With HSE06@PBE, we obtain for the (10-10) facet of Ga<sub>5</sub>AlN<sub>6</sub> in P31m, trigonal (4.8 Å thick) a calculated band gap of 2.49 eV.
Calculations on zinc-blende AlP in F-43m with DFT (PBEsol) yield a calculated band gap of 1.46 eV. In experiments on it, the band gap is 2.43 eV (zinc blende, 298 K).
Calculations on ordered Al<sub>0.5</sub>In<sub>0.5</sub>N in P-4m2, tetragonal with PBEsol0 yield a calculated band gap of 2.76 eV. Measurements on Al0.5In0.5N (alloy, wurtzite, P63mc) find an optical gap of 2.56 eV (film, sputtered on sapphire, degenerate n-type 10^20-10^21 cm-3, Burstein-Moss shifted).
With HSE06@PBE, we obtain for Cs<sub>2</sub>HgO<sub>2</sub> in I4/mmm, tetragonal a calculated band gap of 3.61 eV.
With HSEsol, we obtain for the (010) facet of ScGaAlN<sub>3</sub> in Imm2, orthorhombic (4.4 Å thick) a calculated band gap of 2.93 eV.
With DFT (PBEsol), we obtain for the (10-11) surface of hcp Sc in P63/mmc (5.0 Å film) a calculated band gap of 0.00 eV. In the lab, bulk Sc (P63/mmc) shows a band gap of 0 eV (a metal, no gap).
With r²SCAN+SOC, we obtain for a (101)-oriented film of MoCo (slab thickness ca. 8 Å, Miller indices {111} in the underlying cubic lattice, Ir substitution at the outermost Co positions) a calculated band gap of 0.00 eV.
Calculations on ordered Sn<sub>0.25</sub>Ge<sub>0.75</sub> in P-4m2, tetragonal with r2SCAN meta-GGA yield a calculated band gap of 0.00 eV.